Computed values

When Zr2SbAs in R3m is calculated with DFT (r2SCAN), the resistivity times mean free path along worst axis is 305 ×10⁻¹⁶ Ω m².
When Th2Ni17-type Zn17Y2 is calculated with DFT (r2SCAN), the resistivity times mean free path along worst axis is 21.6 ×10⁻¹⁶ Ω m².
When Bi2ZrMg in P4/mmm, No. 123 is calculated with r2SCAN+rVV10, the resistivity times mean free path along worst axis is 15.5 ×10⁻¹⁶ Ω m².
We ran DFT (r2SCAN) on Sn4AuAg3Sr2 in P-4m2, No. 115 and found that its resistivity times mean free path along worst axis is 21.8 ×10⁻¹⁶ Ω m².
When BiPt9Y2 in P4/mmm, No. 123 is calculated with DFT (r2SCAN), the resistivity times mean free path along worst axis is 23.8 ×10⁻¹⁶ Ω m².
When YbFeRhGe2 in I-4m2 is calculated with DFT (r2SCAN), the resistivity times mean free path along worst axis is 34.8 ×10⁻¹⁶ Ω m².
When Sc2LaO2N in P-3m1, No. 164 is calculated with DFT (r2SCAN), the resistivity times mean free path along worst axis is 34.1 ×10⁻¹⁶ Ω m².
We ran DFT (r2SCAN) on Zn2Ag4Ba in I4/mmm, No. 139 and found that its resistivity times mean free path along worst axis is 20.6 ×10⁻¹⁶ Ω m².
When Ni12TiGe3 in P4/mmm, No. 123 is calculated with DFT (r2SCAN), the resistivity times mean free path along worst axis is 32.8 ×10⁻¹⁶ Ω m².
We ran DFT (r2SCAN) on Pd4NiFe in C2/m, No. 12 and found that its resistivity times mean free path along worst axis is 12.4 ×10⁻¹⁶ Ω m² and its spin polarisation of current is 37 %.
We ran DFT (r2SCAN) on Zn2Pd2Mg in P4/mbm, No. 127 and found that its resistivity times mean free path along worst axis is 11.8 ×10⁻¹⁶ Ω m².
When InAu6Sc2 in C2/m, No. 12 is calculated with DFT (r2SCAN), the resistivity times mean free path along worst axis is 33.8 ×10⁻¹⁶ Ω m².
When CoMnB2 in Pmn21, No. 31 is calculated with DFT (r2SCAN), the resistivity times mean free path along worst axis is 81.1 ×10⁻¹⁶ Ω m².
We ran DFT (r2SCAN) on RhNi3Y2P4 in P-4m2, No. 115 and found that its resistivity times mean free path along worst axis is 42.8 ×10⁻¹⁶ Ω m² and its spin polarisation of current is 17 %.
We ran DFT (r2SCAN) on TiInSe2 in R3m, No. 160 and found that its resistivity times mean free path along worst axis is 76.1 ×10⁻¹⁶ Ω m².
We ran DFT (r2SCAN) on AlZr2Hf in P4/mmm, No. 123 and found that its resistivity times mean free path along worst axis is 16.3 ×10⁻¹⁶ Ω m².